Crystal, Symmetry, Case, Method, Remark, Result
gas-phase reaction WCl5 + Si(NH2)(OSiH3)3 → W(NH2)Cl4 + SiCl(OSiH3)3, -, second reactant: a molecular model of an amino group on oxide; surface modeled: silicon oxynitride, transition-state theory with Eckart tunneling on r2SCAN-D4//ωB97X-D3(BJ), "not checked against measurements; overstated, as the saddle lies below the reactants; strong spin-orbit coupling is left out", "log10 rate constant (cm3 molecule-1 s-1, 100 °C, high-P limit) -17.9; log10 rate constant (cm3 molecule-1 s-1, 200 °C, high-P limit) -17.7; log10 rate constant (cm3 molecule-1 s-1, 300 °C, high-P limit) -17.5; log10 rate constant (cm3 molecule-1 s-1, 400 °C, high-P limit) -17.4"
a shorted capacitor of polar (Pca21) HfO2 (001) between N-ended NbN(111) electrodes, -, "8 cation planes thick, rock-salt NbN strained to fit the film, abrupt single-domain model, polarization counted from cubic fluorite, at the interface that the polarization points away from", r2SCAN+rVV10, not checked against measurements; an electrode reconstructed; the film reconstructed here, d(outermost film cations–first electrode plane) 3.33 Å; first-layer buckling of the electrode 2.47 Å; areal charge density σ of the nearer electrode half from Bader analysis 2.09 e/nm²; mean QTAIM charge of the outermost O atoms in the film -1.31 e; signed distance from the film's outermost cation plane to its outermost oxygen atom (outward positive) 1.49 Å
NH(ads) → H(ads) + N(ads) on Ir(111) at 5.8 nm⁻² NH precoverage, -, 1.03 nm² cell, harmonic transition-state theory on RPBE//rev-vdW-DF2, "the layer rearranges into a higher form than its reference, and a lower one may exist", "200 °C forward rate constant, log10(k/s⁻¹) 4.3; 300 °C forward rate constant, log10(k/s⁻¹) 5.9; 400 °C forward rate constant, log10(k/s⁻¹) 7.0; common logarithm of the rate constant of the back reaction in s⁻¹ per site, at 300 °C and unit coverages 4.9"
I–Cl bond in gas-phase ICl, -, -, CCSD(T)//ωB97X-D3(BJ), not checked against measurements, bond cleavage energy at 0 K 2.03 eV
PtAl, "P2₁3, #198", "Al_Pt antisite paired with an Pt interstitial, lowest such form found", r2SCAN + dilute-defect thermodynamics with r2SCAN vibrations, not checked against measurements, log₁₀ of the thermal-equilibrium defect concentration per lattice site at 400 °C at exact stoichiometry -31.3; log10 of the equilibrium defect concentration per lattice site at 400 °C with 0.2 at.% excess Al -24.6; log10 of the equilibrium defect concentration per lattice site at 400 °C with 0.2 at.% excess Pt -35.6
an O vacancy in amorphous In-Ga-Zn oxide (In:Ga:Zn = 4:1:1), -, 174-atom sample no. 7, HSE06, a learned potential made the glass; not checked against measurements, "percolation threshold energy for long-range hopping above the most stable site, charge state +2 1.43 eV"
isolated neutral Br–Kr diatomic system, -, "lowest electronic state found, head-on collision, by centre-of-mass energy", scalar-relativistic Hartree-Fock, not checked against measurements, r_min(E = 1 eV) 2.577 Å; r_min(E = 3 eV) 2.218 Å; r_min(E = 10 eV) 1.834 Å; r_min(E = 30 eV) 1.479 Å; r_min(E = 100 eV) 1.145 Å; r_min(E = 300 eV) 0.862 Å
amorphous InGaZnO4 of low density (5.53 g/cm³), -, "O atom (bonded to 2 In and 2 Zn; 3.30 Å from the defect) at an O vacancy (charge +2; the missing O was bonded to 3 In; nearest metals In at 2.3 Å, In at 2.4 Å, In at 3.0 Å, Ga at 3.5 Å and In at 3.6 Å)", HSE06 on r2SCAN geometries, such values missed their lab check; a learned potential made the glass; includes a lasting rearrangement of the glass, electric quadrupole coupling constant C_Q of the O-17 nucleus 1.16 MHz
amorphous In-Ga-Zn oxide (In:Ga:Zn = 2:2:1), -, "O atom (bonded to 2 In and 1 Ga; 1.66 Å from the defect) at interstitial H (charge -1; as a hydroxyl; nearest metals Ga at 2.4 Å, In at 2.6 Å, In at 2.6 Å, In at 2.6 Å and In at 2.9 Å)", LAK on r2SCAN geometries, "such values missed their lab check; a learned potential made the glass; it may ionize in a larger cell; metals trap two of the electrons, and in HSE06 such forms are almost never as stable as charge +1", electric quadrupole coupling constant C_Q of the O-17 nucleus 3.86 MHz
H transfer from Mo(acac)2* to the Mo(321) surface to give Mo(CH₃C(O)CHC(CH₂)O)(acac)* + H*, -, acac: acetylacetonate, optB88-vdW//rev-vdW-DF2, the same calculation in rev-vdW-DF2 missed its lab check, "forward barrier Ea,fwd, referenced to the adsorbed reactant 0.13 eV"
clean Ru(0001), -, "reaction Ru(EtCp)2 → C14H17Ru* + H* (by C-H scission; Ru(EtCp)2 = bis(ethylcyclopentadienyl)ruthenium) at a full inhibitor layer of 1,3-dimethylimidazol-2-ylidene (bound by IMe → C5H7N2* + ½ H2; 3.8 per nm²), less one molecule per cell,, 1.57 nm² cell, gas at 10 Pa", transition-state theory on rev-vdW-DF2//r2SCAN+rVV10, not checked against measurements; with estimated vibrations, "Arrhenius parameter Ea for the rate constant from the adsorbed state at 250 °C 0.88 eV; log10 of the surface reaction rate constant relative to the adsorbed state, k in s⁻¹, T = 250 °C 4.3; decadic logarithm of the reverse reaction rate constant, k in s⁻¹, at 250 °C 8.1; lg of the reactive collision probability at the surface at 250 °C -6.8"
tetragonal PbTiO₃(001) thin film (space group P4mm) with platinum (001) top and bottom electrodes shorted together, -, "17 cation planes thick, ending in PbO, fcc Pt strained to fit the film, abrupt single-domain model, with La in place of all the outermost cations at its top interface, at the bottom electrode", TASK on r2SCAN+rVV10 geometries, "the same calculation in r2SCAN+rVV10 missed its lab check; carriers spilled into the film in r2SCAN+rVV10, so barriers and fields reflect a pinned band edge, not the interface; a band edge is near the Fermi level in r2SCAN+rVV10, so carriers may spill into the film; includes any change in the interface's bonding", change in the interfacial barrier EC − EF on ferroelectric switching (P away from minus toward the electrode) 0.19 eV
gas-phase reaction CHCCHCCCHCHO → CHCCHCCCH + HCO, -, -, rev-vdW-DF2//PBE0-D3(BJ), not checked against measurements, reaction enthalpy at 298 K 337.4 kJ mol⁻¹
methylated silica glass (SiCOH) with three Si atoms for every two methyl groups (simulation cell Si₂₇C₁₈O₄₅H₅₄), -, one HF molecule, PBE0-D3(BJ) on r2SCAN+rVV10 geometries, not checked against measurements; the glass is a bond-switching model, E(host + gas) − E(host) − E(free gas) at the most stable site (median of 5 cells) -0.49 eV
Si₃N₄(0001) (beta phase) with surface concentrations of 6.0 × 10¹⁴ F/cm² and 6.0 × 10¹⁴ NH/cm², -, "reaction Si* + F* + Ga(NMe2)3(g) → Si(NMe2)* + GaF(NMe2)2(g) at a top Si atom (originally bonded to 3 N and 1 F), 1.50 nm² cell", RPBE//r2SCAN+rVV10, not checked against measurements, ΔE_uptake of the ligand 0.61 eV
formation of CH₂CN* and CH₂* from CH₂C(CH₂)N* on the Ni/Si-terminated (111) facet of NiSi already carrying 13.0 Si adatoms per nm², -, 1.16 nm² cell, rev-vdW-DF2, this method missed its lab check on clean surfaces' barriers; the surface itself rearranges, "forward barrier Ea,fwd, referenced to the adsorbed reactant 2.49 eV; reverse activation barrier from the separately adsorbed products 2.35 eV; difference in gas-referenced transition-state energy between the covered and clean surfaces (covered − clean) 0.90 eV"
"aqueous conversion of [Al(C2H5O7P2)(OH)(H2O)3]⁻ (octahedral, singlet, ligand bound by 2 phosphoryl O, protonated at alcohol O and phosphoryl O) to [Al(C2H5O7P2)(OH)(H2O)2]⁻ (trigonal bipyramidal, singlet, ligand bound by 2 phosphoryl O, protonated at alcohol O and phosphoryl O)", -, "balanced by liquid water; ligand, in any protonation state: 1-hydroxyethane-1,1-diphosphonate", PBE0-D3(BJ)/SMD//B3LYP-D4 with no outer waters, not checked against measurements, ΔG° at 25 °C -0.3 kJ mol⁻¹
amorphous SiOCN network in which 11% of the atoms are hydrogen (simulation cell Si₄₀O₄₀N₁₈C₁₀H₁₄), -, "reaction Si-O + HF → Si-F + H-O of one molecule with one Si-O bond, at one 1.63 Å bond picked as typical, with the attacked Si bonded to 2 O, 1 N and 1 C, and the leaving O to 2 Si at an angle of 126° to the bond, with the molecule beside it, before it reacts", r2SCAN+rVV10, the glass is a bond-switching model, distance between the attacked Si and the leaving O 1.63 Å; internuclear distance r between the attacked silicon and the fluorine of the attacking molecule 4.05 Å; F(molecule)–H(transferred) distance 0.98 Å; separation between the departing oxygen and the hydrogen being transferred 2.96 Å
displacement of 2 H₂O from aqueous [In(H₂O)₆]³⁺ by one C₉H₆NO⁻ anion to form [In(C₉H₆NO)(H₂O)₄]²⁺, -, "ligand, in any protonation state: 8-hydroxyquinolinate", PBE0-D3(BJ)/SMD//B3LYP-D4 with 12 explicit outer waters, the same calculation in ωB97M-V/SMD missed its lab check; the method's mean absolute error on like measurements is 2.2 log units, log10 of the stability constant at 25 °C 16.2
reaction Co(CH3CH(CH2)NC(CH3)NCH(CH3)CH3)(iPr-amd)* → Co(iPr-amd)* + CH3CH(CH2)NC(CH3)NCH(CH3)CH3* on Al/Co-terminated CoAl(110), -, "iPr-amd: N,N'-diisopropylacetamidinate", harmonic transition-state theory on r2SCAN+rVV10//rev-vdW-DF2, the same calculation in rev-vdW-DF2 missed its lab check on barriers; the energy of spin polarization is rev-vdW-DF2's; the program warned about an electronic state; the slab's lower magnetic state isn't used, "200 °C forward rate constant, log10(k/s⁻¹) 4.9; 300 °C forward rate constant, log10(k/s⁻¹) 6.2; 400 °C forward rate constant, log10(k/s⁻¹) 7.1; common logarithm of the rate constant of the back reaction in s⁻¹ per site, at 300 °C and unit coverages -5.0"
La₃Ga, "Pm-3m, #221", -, PBEsol + Boltzmann transport with electron-phonon scattering, the same calculation in r2SCAN missed its lab check; the lattice has imaginary phonons at 295 K in one or more functionals; the mean free path is too short for Boltzmann transport to be reliable; the phonons aren't converged, "intrinsic (phonon-limited) resistivity ρ at 295 K 118 μΩ·cm; electron mean free path at 295 K, ρλ/ρph 0.894 nm"
gaseous Co(CO)(N2), -, name: carbonyl(dinitrogen)cobalt, ωB97M-V//ωB97X-D3(BJ), not checked against measurements; spin-contaminated, electron affinity (adiabatic) 0.47 eV
the gas-phase dissociative ionization e⁻ + Ti(allyl)Cl3 → TiCl3⁺ + allyl + 2 e⁻, -, -, B2GP-PLYP-D3(BJ)//ωB97X-D3(BJ), not checked against measurements, thermodynamic threshold energy at 0 K 10.79 eV
the gas-phase reaction ZnMe(OEt) → Zn(OEt) + Me, -, -, PBE0-D3(BJ), -, "d(Zn-C) to the leaving ligand in the reactant 1.904 Å; cumulative Wiberg-Mayer bond order of the leaving ligand to the remaining fragment 0.67; relaxed force constant (1/compliance constant) of the scissile bond 246 N/m; atoms-in-molecules (AIM) charge on the leaving ligand in the reactant -0.34 e; bond snapping energy (electronic, unrelaxed fragments) 356 kJ mol⁻¹"
LiSr₂Ge₃, "Pnnm, #58", "r2SCAN structure, axes c < a < b", r2SCAN + Boltzmann transport with a constant relaxation time, "this method missed its lab check on Hall coefficients for a constant mean free path; so anisotropic that a polycrystal's value can lie far from the mean; numerically unsure, as it hardly conducts in one direction", "ordinary low-field Hall coefficient RH for B ∥ a at 295 K (negative for electrons) 8.68 ×10⁻¹⁰ m³/C; ordinary low-field Hall coefficient RH for B ∥ b at 295 K (negative for electrons) 15.6 ×10⁻¹⁰ m³/C; RH (ordinary, B → 0, B ∥ c, T = 295 K, negative if electron-like) 29.5 ×10⁻¹⁰ m³/C; orientationally averaged weak-field ordinary Hall coefficient at 295 K 17.9 ×10⁻¹⁰ m³/C"
Zn-doped wurtzite Al₀.₇₅Sc₀.₂₅N with 18.8% cation substitution and compensating N vacancies on 6.25% of N sites, -, "stress-free, one quasi-random Al27Sc12Zn9N45 cell", r2SCAN+rVV10, -, mean Bader net atomic charge on aluminum 2.49 e; mean Bader net atomic charge on zinc 1.02 e; mean Bader net atomic charge on scandium 1.88 e; mean Bader net atomic charge on nitrogen -2.20 e
gas-phase reaction CH3CH2C(O)CHCHCCH → CHCCHCHCO + C2H5, -, -, RPBE//PBE0-D3(BJ), -, reaction enthalpy at 298 K 256.1 kJ mol⁻¹
Ru(Me-amd)2(CO)2 adsorbed on Al-terminated RuAl(100), -, "Me-amd: N,N'-dimethylacetamidinate", rev-vdW-DF2, -, "shortest interfacial Ru–Al bond, adsorbate Ru to surface Al 3.08 Å; shortest interfacial N–Al bond, adsorbate N to surface Al 1.99 Å; shortest interfacial O–Al bond, adsorbate O to surface Al 2.02 Å; shortest interfacial C–Al bond, adsorbate C to surface Al 2.04 Å; d_max(Ru-N) within the adsorbate 2.13 Å; d_max(C-N) within the adsorbate 1.46 Å"
amorphous In-Zn oxide (In:Zn = 1:5), -, "O atom (bonded to 1 In and 3 Zn; 3.44 Å from the defect) at an O vacancy (charge 0; the missing O was bonded to 1 In and 4 Zn; nearest metals Zn at 1.7 Å, Zn at 1.7 Å, In at 2.3 Å, Zn at 2.3 Å and Zn at 2.4 Å)", LAK on r2SCAN geometries, such values missed their lab check; a learned potential made the glass; it may ionize in a larger cell, electric quadrupole coupling constant C_Q of the O-17 nucleus 1.38 MHz
atomic N adsorbed on Si-terminated C49-TiSi2(021) (axes a < c < b), -, -, r2SCAN+rVV10//rev-vdW-DF2, the same calculation in rev-vdW-DF2 missed its lab check, formation energy relative to NH₃(g) and H₂(g) -0.44 eV
m-hafnium oxide, -, "F dopant on an O site complexed with a vacancy on the O sublattice, charge -2, spin 1/2, on the O site with 4 Hf at a mean 2.20 Å and the O site with 3 Hf at a mean 2.08 Å, about C1 symmetry, nucleus: Hf with 6 O at 2.06 to 2.32 Å, with the most spin", PBEsol on HSE06 geometries, -, net unpaired spin inside the atomic Voronoi polyhedron 0.190 electrons
one O atom on free-standing pristine monolayer h-BN, -, -, r2SCAN+rVV10, barely checked against measurements, "binding energy Eb at the lowest-energy site (with respect to the isolated atom, positive for binding) 1.55 eV; energy relative to ½ O2 (at its deepest site) 1.26 eV"